- amorphous InGaZnO4, Ga atom (with a share of the trapped electrons; neighbours O at 1.92, 1.96 and 1.97 Å; nearest metal Zn at 2.46 Å; 2.87 Å from the defect) at an O vacancy holding one H (charge -1; as H on metal; the missing O was bonded to 1 In, 2 Ga and 1 Zn; nearest metals Zn at 1.8 Å, Ga at 2.2 Å, Ga at 2.4 Å, In at 2.5 Å and Ga at 2.9 Å): HSE06 ΔSCF on r2SCAN geometries (remark: not checked against measurements; a learned potential made the glass; it may ionize in a larger cell; metals trap two of the electrons, and in HSE06 such forms are almost never as stable as charge +1; includes a lasting rearrangement of the glass; without the cell's charged background, about 0.2 eV higher per unit of positive charge) ΔBE(Ga 2p) relative to the Ga mean in the defect-free film -0.33 eV
- amorphous SiO2 with 4.1 OH/nm², reaction Mo(cht)(CO)3 → Mo(cht)(CO)2* + CO (Mo(cht)(CO)3 = tricarbonyl(cycloheptatriene)molybdenum) at a full inhibitor layer of bis(dimethylamino)dimethylsilane (bound by SiMe2(NMe2)2 + H* → SiC4H12N* + C2H7N; 2.1 per nm²), less one molecule per cell,, 1.45 nm² supercell: r2SCAN+rVV10 (remark: not checked against measurements; a lower path may exist; an unconfirmed saddle; one patch of a glass that a learned potential made; the reference layer relaxed to a lower form; the slab has a lower form) saddle-point energy relative to the isolated reactants 1.04 eV, reaction barrier from the adsorbed state 1.84 eV, TS energy on the inhibited surface relative to that on the uninhibited surface, each at its best site 0.36 eV
- clean ruthenium (0001) surface, MoO2Cl2 adsorbed on a full inhibitor layer of acetylacetone (enol) (bound by Hacac → C5H7O2* + ½ H2; 2.5 per nm²), 1.57 nm² supercell: transition-state theory on rev-vdW-DF2//r2SCAN+rVV10 (remark: not checked against measurements; with estimated vibrations) Arrhenius activation energy for molecular desorption (400 °C) 0.64 eV, log10(k_des/s⁻¹) for molecular desorption at 250 °C 11.2, log10(k_des/s⁻¹) for molecular desorption at 400 °C 12.6
- HfO2 (Pca21), hafnium–oxygen divacancy (V_Hf–V_O), charge -1, spin 1/2, on the O site with 3 Hf at a mean 2.10 Å, about C1 symmetry, nucleus: Hf with 7 O at 2.06 to 2.25 Å, 3.79 Å from the atom with the most spin: HSE06 (remark: this charge is never the stable one; the electron may be partly the host's own) N↑ − N↓ in the atom's Voronoi cell 0.003 electrons, Nd↑ − Nd↓ in the atom's PAW sphere 0.002 electrons
- F2 adsorbed on bare Mo(110), coverage 0.89 per nm², reacted: split into 2 × F (on Mo), 1 F-F bond opened: RPBE shortest F-Mo bond length between adsorbate and surface 2.16 angstrom
- diamond cubic Si, yttrium interstitial, charge +1, spin 1, about C3v symmetry, nucleus: Si with 4 Si at 2.31 to 2.35 Å, 4.87 Å from the atom with the most spin, mean of 3 alike: PBEsol on HSE06 geometries (remark: the ground state is unsure) N↑ − N↓ in the atom's Voronoi cell 0.010 electrons